Simulation summary

MS-B86bl run on Sn₄InCu₂Au (P-3m1), point defect Pd_{Cu}, 1 out of 8 finished: density of states within about 0.4 eV of the Fermi level = 0.416 states/eV per atom
rVV10 run on Pt₃VSSe₇ (Pm) finished: density of states within about 0.4 eV of the Fermi level = 0.376 states/eV per atom, spin polarisation near the Fermi level = 47.09 %, largest spin moment on one atom = 1.407 μB
HSE06 hybrid DFT run on CaNiN (P42/mmc), Pd substituting for Ni, 25% Pd finished: density of states within about 0.4 eV of the Fermi level = 0.373 states/eV per atom
HSE06 hybrid DFT run on PdTa₂Se₆ (C2/m) finished: density of states within about 0.4 eV of the Fermi level = 0.113 states/eV per atom
r2SCAN+rVV10 run on Pt4SSe6Te (Cm), neutral Se vacancy (site 4 of 6), 24-atom cell finished: density of states within about 0.4 eV of the Fermi level = 0.272 states/eV per atom
DFT (PBEsol) run on Cu3AsS4 (P-43m), neutral As-on-S antisite, 32-atom cell finished: density of states within about 0.4 eV of the Fermi level = 0.417 states/eV per atom
DFT (PBEsol) run on MgZnVO4 (Imma) finished: density of states within about 0.4 eV of the Fermi level = 0.334 states/eV per atom, spin polarisation near the Fermi level = 98.67 %, largest spin moment on one atom = 0.960 μB
AM05 run on Zr2BiO2 (I4/mmm), neutral Zr-on-Bi antisite, 25-atom cell finished: density of states within about 0.4 eV of the Fermi level = 0.480 states/eV per atom
r2SCAN+D3(BJ) run on Nb₅C₂ (P-1), point defect Va_{Nb}× (site 2 of 3), 28-atom simulation cell finished: density of states within about 0.4 eV of the Fermi level = 0.620 states/eV per atom
r2SCAN meta-GGA run on Ba₆Zn₆Ge₃Sn₂Si (P-62m) finished: density of states within about 0.4 eV of the Fermi level = 0.295 states/eV per atom, energy of mixing from Ba2Zn2GeSn and Ba2Zn2GeSi in the P-6m2 structure = -3.768 meV/atom
HSE06 hybrid DFT run on Hf6Si2P (P31m), neutral Si vacancy, 54-atom cell finished: density of states within about 0.4 eV of the Fermi level = 0.307 states/eV per atom
HSE06 hybrid DFT run on Fe₂Cu₂Sr₃As₄ (P-3m1), point defect La_{Sr} (next to 6 As and 6 Cu), 1 out of 9 finished: density of states within about 0.4 eV of the Fermi level = 0.138 states/eV per atom, spin polarisation near the Fermi level = -60.85 %, net spin moment of the cell = 22.95 μB, largest spin moment on one atom = 3.530 μB